An In atom (bonded to 5 O; 2.78 Å from the defect) at interstitial H (charge +1; as a hydroxyl; nearest metals Ga at 2.4 Å, Ga at 2.6 Å, In at 2.7 Å, In at 2.8 Å and In at 2.8 Å) in a-InGaZnO4 was studied in HSE06 on r2SCAN geometries (remark: such values missed their lab check, which had only other elements; a learned potential made the glass), where its ¹¹⁵In NQCC (C_Q) equals 277 MHz.